Computed values

Q: What does AK13 give for Ag2Rb2Se4Sn in #21?
A: The electron effective mass is 1.56 m_0.

Q: What does DFT-PBEsol give for CaZnC2O6 in R-3?
A: The electron effective mass is 1.02 m_0.

Q: What does r²SCAN+rVV10 give for pyrite-type N2Si (+2.4% [001] uniaxial strain, lateral dimensions fixed)?
A: The electron effective mass is 0.61 m_0.

Task: estimate the DFT-PBEsol result for Br2GeI2Rb2 in #139 (-2% biaxial strain parallel to (001)).
Answer: electron effective mass 0.14 m_0

Task: estimate the N12 result for Al7PSb6 in #119.
Answer: electron effective mass 0.24 m_0

Task: estimate the rVV10 result for C16H4Cl4N4 in #2 (under 4 GPa pressure).
Answer: electron effective mass 1.20 m_0

Task: estimate the SCAN result for Br3ClCs2Ge in #71 (-3% biaxial strain parallel to (001)).
Answer: electron effective mass 0.16 m_0

Task: estimate the DFT-PBEsol result for potassium pentaselenide in #12.
Answer: electron effective mass 0.25 m_0

Q: What does MS2 give for AgAlBr3F in #1?
A: The electron effective mass is 0.43 m_0.

Q: What does DFT (LDA) give for AgBaNaSe2 in #67 (lattice parameters set to BaAgCuSe2 values)?
A: The electron effective mass is 0.15 m_0.

Q: What does LMBJ give for BaBiHgNa in #216 (+1.5% biaxial strain parallel to (111))?
A: The electron effective mass is 0.22 m_0.

Q: What does N12 give for CoH6Rb3 in #225?
A: The electron effective mass is 0.69 m_0.

Q: What does HSE12s give for aluminum monoxide in #44 (remark: doubtful)?
A: The electron effective mass is 0.67 m_0.

Task: estimate the DFT (LDA) result for Cd3Se3TeZn in #160.
Answer: electron effective mass 0.05 m_0

Task: estimate the rev-vdW-DF2 result for Pb7Se4SnTe4 in #6 (remark: doubtful).
Answer: electron effective mass 0.12 m_0

Q: What does rSCAN give for Ba3SrGe2O6 in P-3m1 (+2% biaxial strain in the (10-10) plane) (remark: doubtful)?
A: The electron effective mass is 0.93 m_0.